DFT results

formula  case  functional  remark  result
coherent periodic TiO2/HfO2 multilayer in the anatase structure with (001)-oriented layers  2/1 SL, zero-stress cell, C2/c, axes of ideal anatase ordered a ≤ b, single domain at 0 K, mechanically clamped  r2SCAN+rVV10 with PBEsol's Born charges and ε∞  this method missed its lab check  isotropic average of the static dielectric tensor 37.7; out-of-plane εs 20.3; static dielectric tensor component εaa 46.3; total (electronic + ionic) dielectric constant along b 46.3; static εr along c 20.4
monoclinic (P21/c) Hf0.5Zr0.5O2 with Al on 9.38% of the cation sites and V on 9.38% of the cation sites  stress-free, one quasi-random Hf13Zr13Al3V3O64 cell  HSE  -  average clamped static dielectric constant 20.1; smallest principal component of the clamped static dielectric tensor 15.9; middle eigenvalue of the static dielectric tensor at fixed strain 21.2; ε_max^S (static, largest principal value) 23.3
perovskite compound PbTiO3  film, (111) orientation, 0% biaxial strain, space group No. 8 (Cm), pseudocubic axes a ≤ b ≤ c, monodomain, T = 0 K, strain clamped  r2SCAN+rVV10 with PBEsol's Born charges and ε∞  this method missed its lab check; the cell is polar, so this may be a frozen ferroelectric's response  isotropic average of the static dielectric tensor 245; out-of-plane static κ 180; static dielectric tensor component εaa 351; total (electronic + ionic) dielectric constant along b 351; static εr along c 32.9
polar orthorhombic (Pca21) ZrO2 with Si on 3.12% of the cation sites and Ti on 3.12% of the cation sites  stress-free, one quasi-random Zr30SiTiO64 cell  r²SCAN  the polar phase is strongly distorted; linear only in small fields  average clamped static dielectric constant 39.9; static relative permittivity εr along the long axis a at constant strain 20.2; static dielectric constant along b at fixed strain 36.7; static dielectric constant parallel to the polarization axis c at constant strain 62.9
strontium-doped monoclinic HfO2, S.G. P21/c, 3.12% cation-site doping, O-site vacancies 1.56% compensating and 1.56% uncompensated  stress-free, Hf31SrO62 SQS supercell, one configuration  r2SCAN+rVV10  not checked against measurements  average clamped static dielectric constant 17.5; mean electronic dielectric constant 4.70; smallest principal component of the clamped static dielectric tensor 14.4; middle eigenvalue of the static dielectric tensor at fixed strain 18.4; ε_max^S (static, largest principal value) 19.6
ZrO2 in the tetragonal P42/nmc structure with 1.56% N and 1.56% H on the anion sublattice  σ = 0, Zr32O62NH supercell  r2SCAN+rVV10  this method missed its lab check  average clamped static dielectric constant 47.0; smallest principal component of the clamped static dielectric tensor 18.9; middle eigenvalue of the static dielectric tensor at fixed strain 59.2; ε_max^S (static, largest principal value) 63.1
perovskite (SrTiO3)_8 containing 2 Sr-site Nd and 2 Ti-site Al  one quasi-random cell, stress-free, space group Amm2, pseudocubic axes a ≤ b ≤ c, single domain at 0 K and fixed strain  LDA  the same calculation in r2SCAN+rVV10 missed its lab check; functionals disagree on whether it's polar; the cell is polar, so this may be a frozen ferroelectric's response; omits the quantum motion that keeps real SrTiO3 non-polar  isotropic average of the static dielectric tensor 155; static dielectric tensor component εaa 267; total (electronic + ionic) dielectric constant along b 98.7; static εr along c 98.7
monoclinic HfO2 (P21/c) alloyed with Y and V at 6.25% and 6.25% of the metal sites, respectively  stress-free, Hf28Y2V2O64 SQS supercell, one configuration  LDA  -  average clamped static dielectric constant 23.7; smallest principal component of the clamped static dielectric tensor 15.4; middle eigenvalue of the static dielectric tensor at fixed strain 22.3; ε_max^S (static, largest principal value) 33.4
C-doped m-HfO2 (P21/c), 1.56% of anion sites substituted, with 1.56% compensating O vacancies  σ = 0, Hf32CO62 supercell  LDA  -  average clamped static dielectric constant 17.4; smallest principal component of the clamped static dielectric tensor 14.7; middle eigenvalue of the static dielectric tensor at fixed strain 18.2; ε_max^S (static, largest principal value) 19.4
monoclinic (P21/c) Hf0.75Zr0.25O2 with Y on 12.5% of the cation sites and compensating vacancies on 3.12% of the O sites  stress-free, one quasi-random Hf21Zr7Y4O62 cell  r²SCAN  -  average clamped static dielectric constant 18.0; smallest principal component of the clamped static dielectric tensor 15.6; middle eigenvalue of the static dielectric tensor at fixed strain 18.4; ε_max^S (static, largest principal value) 20.0
polar orthorhombic (Pca21) HfO2 with Sc on 6.25% of the cation sites and V on 6.25% of the cation sites  stress-free, Hf28Sc2V2O64 SQS supercell, one configuration  r2SCAN+rVV10  -  average clamped static dielectric constant 30.1; static relative permittivity εr along the long axis a at constant strain 28.9; static dielectric constant along b at fixed strain 29.0; static dielectric constant parallel to the polarization axis c at constant strain 32.4
polar orthorhombic (Pca21) HfO2 with La on 6.25% of the cation sites and compensating vacancies on 1.56% of the O sites, with the dopants filling adjacent cation planes in turn, normal to the polar phase's b axis  stress-free, Hf30La2O63 cell  LDA  -  average clamped static dielectric constant 22.7; static relative permittivity εr along the long axis a at constant strain 20.1; static dielectric constant along b at fixed strain 24.3; static dielectric constant parallel to the polarization axis c at constant strain 23.8
Ca-doped tetragonal (P42/nmc) Hf0.75Zr0.25O2 with Ca on 6.25% of cation sites and compensating vacancies on 3.12% of O sites  stress-free, Hf23Zr7Ca2O62 SQS supercell, one configuration  r2SCAN+rVV10  this method missed its lab check; the tetragonal cell is distorted, and is tetragonal only on average; linear only in small fields  average clamped static dielectric constant 30.8; smallest principal component of the clamped static dielectric tensor 25.9; middle eigenvalue of the static dielectric tensor at fixed strain 28.4; ε_max^S (static, largest principal value) 38.1
Gd-doped tetragonal (P42/nmc) Hf0.75Zr0.25O2 with Gd on 6.25% of cation sites and compensating vacancies on 1.56% of O sites  stress-free, Hf23Zr7Gd2O63 SQS supercell, one configuration  GGA-PBEsol  the same calculation in r2SCAN+rVV10 missed its lab check  average clamped static dielectric constant 54.6; smallest principal component of the clamped static dielectric tensor 23.3; middle eigenvalue of the static dielectric tensor at fixed strain 57.6; ε_max^S (static, largest principal value) 83.1
monoclinic ZrO2 (P21/c) alloyed with Sc and Mo at 12.5% and 6.25% of the metal sites, respectively  stress-free, Zr26Sc4Mo2O64 SQS supercell, one configuration  r²SCAN  -  average clamped static dielectric constant 21.6; smallest principal component of the clamped static dielectric tensor 17.1; middle eigenvalue of the static dielectric tensor at fixed strain 22.5; ε_max^S (static, largest principal value) 25.0
Zn-substituted polar orthorhombic Hf0.5Zr0.5O2 with Zn on 3.12% of cation sites and 1.56% of the O sites vacant to compensate it  (111) film, εxx = εyy = +2%, single SQS cell (Zr16Hf15ZnO63)  r2SCAN+rVV10  not checked against measurements  average clamped static dielectric constant 25.7; κ along the surface normal of the film (static, fixed strain) 24.3; mean electronic dielectric constant 4.85; static relative permittivity εr along the long axis a at constant strain 21.1; static dielectric constant along b at fixed strain 27.5; static dielectric constant parallel to the polarization axis c at constant strain 28.4